Within DFT (PBEsol), InTlBi2 [No. 156] (remark: doubtful) is found to have a D(E) averaged from about 0.2 eV below to about 0.2 eV above E_F of 0.123 states/eV per atom.
Within CHGNet 0.3.0 (machine-learned potential), MnFe2Si [No. 166] (-1% biaxial strain in the (11-20) plane) is found to have a strain-induced change in total energy of 1.583 meV/atom and a mean in-plane stress σ_∥ (positive = tensile) of -2.362 GPa.
cubic elpasolite K2NaCrF6 was studied in PW91 (remark: doubtful: it includes the strain energy of another functional's geometry), where its enthalpy of formation equals -3.02 eV/atom.
YScGaN3 [No. 44] was studied in DFT (LDA), where its calculated E_g^dir equals 1.508 eV.
half-Heusler HoPtBi was studied in DFT (PBEsol) (remark: doubtful), where its spin polarisation near the Fermi level equals -84.01 %.
tetradymite-type Sb2SeTe2 [No. 166] (+3% biaxial strain in the (0001) plane, other dimensions held) was studied in PBE+D3(BJ), where its strain-induced change in total energy equals 16.52 meV/atom and its mean in-plane stress σ_∥ (positive = tensile) equals 2.813 GPa.
LiCo3Fe3Ge4 [R3m] (-0.5% biaxial strain in the (11-20) plane) was studied in DFT (PBE), where its total magnetic moment per atom equals 0.53 Bohr magnetons per atom.
Ga5P2As2Sb [Cm] was studied in HSE06@PBE, where its calculated band gap equals 1.29 eV.
In the lab, unstrained YScO3 (perovskite, Pnma) shows a density of 4.931 g/cm³ (from unit-cell volume). Within DFT (PBE), orthorhombic perovskite yttrium orthoscandate (+1.5% biaxial strain in the (001) plane) is found to have a lattice constant a of 5.827 Å, a lattice constant b of 8.114 Å, a c-axis lattice parameter of 5.390 Å, a D_calc of 4.740 g/cm^3, an average nearest-neighbor distance ⟨d_NN⟩ of 2.139 Å and a minimum first-shell distance around O of 2.096 Å.
MoTaW2 [Cmm2] was studied in PET-OMat-S (machine-learned potential), where its volume per atom equals 16.5 A^3/atom.
Within AM05, CrVTe4 [No. 74] (at 2 GPa) is found to have a D(E) averaged from about 0.4 eV below to about 0.4 eV above E_F of 0.714 states/eV per atom, a spin polarisation near the Fermi level of 54.56 % and a maximum local spin moment of 3.006 μB.
Within DFT (PBEsol), ThCu2 [No. 191] is found to have a lowest zone-center optical phonon frequency (negative if imaginary) of 127.8 cm⁻¹.
MnFeNiO4 [No. 74] (-0.8% uniaxial strain along [100]) was studied in MACE-MPA-0 (machine-learned potential), where its strain-induced change in total energy equals 0.368 meV/atom and its uniaxial stress (tension positive) equals -1.337 GPa.
Within AM05, perovskite-type rubidium niobate [No. 38] (remark: doubtful: it includes the strain energy of another functional's geometry) is found to have an enthalpy of formation of -2.43 eV/atom.
Sn3S2Se [No. 139] was studied in PET-OMat-S (machine-learned potential) (remark: without LO-TO splitting), where its maximum zone-center phonon frequency (no LO-TO splitting) equals 161 cm⁻¹.
Within DFT (PBE), V2Al [No. 136] (remark: without LO-TO splitting) is found to have a maximum zone-center phonon frequency (no LO-TO splitting) of 462 cm⁻¹.
Within SCAN, La2PtZn [No. 123] (remark: doubtful: it includes the strain energy of another functional's geometry) is found to have an enthalpy of formation of -0.81 eV/atom.
Within DFT (PBE), ordered ZnS0.5Se0.5 [No. 166] is found to have a D(E) averaged from about 0.2 eV below to about 0.2 eV above E_F of 0.215 states/eV per atom and an avg. Fermi velocity v_F of 3.821 10⁵ m/s.
Within PBE+U, CsCoTlF6 [Imma] is found to have a lattice constant a of 7.655 Å, a lattice constant b of 8.078 Å and a c-axis lattice parameter of 11.00 Å.
AgRu3 [Pm-3m] was studied in PET-OMat-S (machine-learned potential), where its bulk modulus equals 233 GPa.
Within DFT (PBE), Co4GeBi [No. 187] is found to have a D(E) averaged from about 0.2 eV below to about 0.2 eV above E_F of 1.178 states/eV per atom, a spin polarisation near the Fermi level of -30.78 % and a maximum local spin moment of 0.888 μB.
A sheet of NiClI was studied in LAK (remark: doubtful), where its VBM depth below vacuum equals 5.20 eV.
Within DFT (PBEsol), TlScTe2 [No. 123] (on the lattice of TlGaTe2) is found to have an average nearest-neighbor distance ⟨d_NN⟩ of 3.098 Å and a ⟨d⟩ from the Sc site to its 10 NNs of 3.353 Å.
When WTe2 (1T', 6-layer polytype) is measured, the band gap is 0.06 eV (quantum spin Hall monolayer on bilayer graphene/6H-SiC, ARPES). 2H-WTe2 [P63/mmc] was studied in GW (G0W0 from LDA), where its calculated band gap equals 1.11 eV.